monoclinic HfO2 [P21/c], Al on Hf's site next to Y on Hf's site, charge -1, spin 1/2, about C1 symmetry, nucleus: O with 3 Hf at 2.04 to 2.13 Å, 4.9 Å from the atom with the most spin by PBEsol on HSE06 geometries (remark: this charge is never the stable one) -> isotropic ¹⁷O hyperfine constant A$_{iso}$ -2.31 MHz, ¹⁷O anisotropic HFCC A$_{aniso}$ (A∥ = A$_{iso}$ + 2A_aniso) -3.63 MHz, atomic spin population (Voronoi partitioning) 0.022 electrons
SiO$_2$(101) (α-cristobalite, 4.9 single silanols/nm²), band of the Hf-O stretch of OH bonded to Hf (the lower in wavenumber of 2 such; one mode per cell) at the reacting site after the step O-HfCl2(OH)* + H2O → O-HfCl(OH)2* + HCl (earlier: HfCl4 binds at O-H and loses Cl as HCl, then H2O replaces the grafted group's Cl with OH, releasing HCl), simulation cell of 1.6 nm² by r2SCAN+rVV10 (remark: such values missed their lab check in r2SCAN+rVV10; the product may have lower forms) -> harmonic vibrational wavenumber ν̃ 572 cm^-1, ω$_{harm}$ (D in place of H) 549 cm^-1
beta-gallium sesquioxide, vacancy on the gallium sublattice adjacent to calcium replacing gallium, at Ga sites with 4 O neighbors (average 1.84 Å) and 6 O neighbors (average 2.00 Å), spin moment 1 μB in the -1 charge state and 0 μB in the -2 charge state by HSE06 (remark: one charge is never the lowest (negative U)) -> E(2−/1−) - E$_{VBM}$ 2.50 eV, E$_{CBM}$ - E(2−/1−) 1.71 eV
alpha-Al2O3 [R-3c], W on Al's site, net spin 0 μB at charge +3 and 1 μB at charge +2 by HSE06 (remark: a lower state was found; such energies were too low in their lab check) -> vertical transition energy for radiative electron capture, initial charge state +3 4.57 eV, optical ionization energy (vertical) for electron detrapping from charge +2 7.02 eV, vertical luminescence energy for valence-band hole capture, initial defect charge +2 1.10 eV, vertical optical ionization energy, hole to the valence band, initial charge state +3 3.54 eV